{"compound": "monoclinic Bi3AgLi2Se6", "space_group": "#12", "method": "r2SCAN shifted to the HSE06 gap + spin-orbit coupling", "refractive index in the long-wavelength limit": 4.01, "electronic dielectric constant": 16.1, "n(589 nm)": 4.90, "long-wavelength refractive-index anisotropy": 0.253, "optical anisotropy Δn (589 nm)": 0.430, "E_onset (direct absorption, α = 1/μm) [eV]": 0.98}
{"compound": "monoclinic PbBe2P2O8", "space_group": "#14", "method": "r2SCAN shifted to the HSE06 gap + spin-orbit coupling", "refractive index in the long-wavelength limit": 1.74, "electronic dielectric constant": 3.01, "n(589 nm)": 1.76, "long-wavelength refractive-index anisotropy": 0.019, "optical anisotropy Δn (589 nm)": 0.020, "constringence": 45}